Calculated properties

- β-MoGe2 (I4/mmm), (100) surface, 6.6 Å film: r2SCAN+SOC electron work function 4.7 eV
- Ag5Au6Sn (C2/m): SevenNet-l3i5 (machine-learned potential) GH 10.54 GPa, VRH-averaged elastic modulus E 30.63 GPa, VRH Poisson's ratio 0.453, polycrystalline longitudinal sound velocity 2.993 km/s, polycrystalline transverse sound velocity 0.875 km/s, θD from elastic constants 112.3 K
- CaMgSn6 (P4/mmm): r2SCAN meta-GGA unit-cell parameter a 4.718 Å, cell parameter along the c axis 9.367 Å
- (010)-oriented O7Y2Zr2 surface (C2/m), thickness t = 9.4 Å: DFT (PBEsol) valence band maximum below the vacuum level 5.9 eV
- CrGaRuV (F-43m): PET-OMat-S (machine-learned potential) (remark: without LO-TO splitting) maximum zone-center phonon frequency (no LO-TO splitting) 255 cm⁻¹
- A15 Cr3Si: rMS-RPBEl density of electronic states g(E) within roughly 0.4 eV on either side of the Fermi level 0.664 states/eV per atom
- 2H-Se2W, Ni substituting for W (NiW), substitution level 1/18: DFT-LDA (remark: doubtful: it includes the strain energy of another functional's geometry) substitution energy 3.8 eV
- Au3Pt (P-6m2), Pd substituting for Pt (PdPt), substitution level 1/9: DFT (PBEsol) substitution energy -0.2 eV
- Al3InP4 (R3m), neutral Al vacancy (VAl) (site 1 of 3), cell size N_atoms = 32: r2SCAN meta-GGA (remark: doubtful: the moment doesn't fit the electron count, so bands are partly filled on this k-mesh) total spin moment per cell 1.455 μB, max. atomic spin moment ms 0.285 μB
- CaPbS4Sn2 (Imma): DFT-LDA (remark: doubtful: it includes the strain energy of another functional's geometry) heat of formation -1.1 eV atom⁻¹
- Cd2Mg5Te8Zn (Amm2): optB88-vdW (remark: doubtful: it includes the strain energy of another functional's geometry) heat of formation -0.7 eV atom⁻¹
- HgMgP4PbSi (I-4): DFT-LDA electron effective mass m* 0.35 m_0
- (100)-oriented Br2Cl4Cs2Zr surface (C2/m), thickness t = 12.8 Å: r2SCAN+SOC (remark: doubtful: it includes the strain energy of another functional's geometry) surface energy 0.1 J/m²
- CrCo5 (Cm), (010) surface, 6.2 Å film: DFT (PBEsol) (remark: doubtful: the cells may be in different spin or electronic states, so their differences needn't come from the stated change) surface energy 3.2 J/m²
- CaMo2O4 (Cmcm), neutral O self-interstitial (O_i), pure-element reservoirs, 42-atom supercell: DFT-LDA (remark: doubtful: it includes the strain energy of another functional's geometry) E_f -1.9 eV
- Hg2InSe (C2/m): PET-MAD-S 1.6+D3(BJ) (machine-learned potential) V/N 28 A^3/atom